AuSn (space group P63/mmc), cleavage on the (0001) plane, NiAs-type structure, cut between atomic planes 1.40 Å apart, with Sn outermost on one side and Au on the other
functional: RPBE on rescaled r2SCAN geometries
remark: not checked against measurements
ideal work of separation W$_{sep}$ to create two unrelaxed surfaces: 1.363 J/m²
critical stress σ$_c$ for rigid cleavage, estimated at the r²SCAN peak-stress opening: 8.69 GPa